[r2SCAN+rVV10] ScInTe3(0001) (R3m, no. 160) (remark: may be polar): surface energy = 0.2 J/m²
[RPBE] MnP-type PdSi (Pnma), (011) surface: adsorption energy of H by RPBE = -0.49 eV, adsorption energy of S by RPBE = -0.78 eV, adsorption energy of H less that of S by RPBE = 0.29 eV
[r2SCAN meta-GGA] Hf2GeN (P63/mmc, no. 194), neutral nitrogen monovacancy: change of the net moment by a vacancy = 0.00 μB
[r2SCAN+rVV10] TiSi2O6(110) (C2/c, no. 15): ionization potential = 7.8 eV
[r2SCAN meta-GGA] V2SiO5 (P-1): volume = 10 Å³ per atom
[HSE06 hybrid DFT] Zn2GaO2N (P63mc, no. 186): calculated least direct gap = 2.48 eV, calculated band gap with spin-orbit coupling = 2.47 eV
[r2SCAN+rVV10] Cs4VCl6 (R-3c, no. 167): volume = 34 Å³ per atom
[r2SCAN+U] BaV2O6 (C222): net magnetic moment = 0.0 μB per atom
[r2SCAN meta-GGA] WIrB4(20-23) (P-6m2, no. 187): surface energy = 2.7 J/m²
[r2SCAN meta-GGA] YRhGe2(001) (Immm, no. 71): work function = 2.8 eV
[r2SCAN+rVV10] edgarbaileyite (Hg6Si2O7): density = 9.17 g/cm³, energy above competing phases = -34 meV/atom, cohesive energy = 3.70 eV/atom [measured: density 9.13 g/cm³ (edgarbaileyite, X-ray density)]
[r2SCAN+rVV10] Mg2CdS3 (Cc): formation energy = -1.4 eV per atom
[r2SCAN meta-GGA] SrRh2Ga2 (Fddd), (110) surface: work function = 3.7 eV
[r2SCAN+rVV10] AgCuIn2Te2S2 (C2, no. 5): volume = 27 Å³ per atom
[r2SCAN+rVV10] Y3Te4 (C2/m, no. 12): formation energy = -1.7 eV per atom
[r2SCAN meta-GGA] Ba6CuAg (P-31c, no. 163): volume = 54 Å³ per atom